Formula & Symmetry & System & Functional & Remark & Energy of substitution [eV] \\
\hline
Al$_{2}$Au$_{8}$Mg & P$\bar{1}$, No. 2 & Si-on-Al substitution ($\mathrm{Si_{Al}}$), 1 in 6 & PET-MAD-S 1.6 (machine-learned potential) & - & 1.26 \\
chalcopyrite ZnGeAs$_{2}$ & - & Ga-on-Ge substitution ($\mathrm{Ga_{Ge}}$), 1 in 10 & GGA-PBEsol & doubtful & -0.26 \\
Pb7S3SeTe3 & Cm & Au substituting for Pb (site 4 of 7), 1 in 21 & GGA-PBEsol & - & 2.09 \\
Co$_{3}$Ti$_{2}$Y & P4/mmm, No. 123 & Hf-on-Ti substitution ($\mathrm{Hf_{Ti}}$), 1 in 8 & GGA-PBEsol & doubtful: the cells may be in different spin or electronic states, so their differences needn't come from the stated change & 0.17 \\
TiWMo2Co12 & P-6m2 & Re substituting for Mo, 1 in 6 & r2SCAN+rVV10+SOC & - & 0.09 \\
SnCaF$_{6}$ & Fm$\bar{3}$m, No. 225 & Si-on-Sn substitution ($\mathrm{Si_{Sn}}$), 1 in 4 & BEEF-vdW & doubtful: it includes the strain energy of another functional's geometry & -2.86 \\
RuTi$_{3}$ & Fm$\bar{3}$m, No. 225 & Ta-on-Ti substitution ($\mathrm{Ta_{Ti}}$) (next to 4 Ru and 4 Ti), 1 in 24 & r²SCAN & - & 0.25 \\
zinc-blende GaN & F-43m & Zr substituting for Ga, 1 in 16 & PET-OMat-S (machine-learned potential) & - & -1.29 \\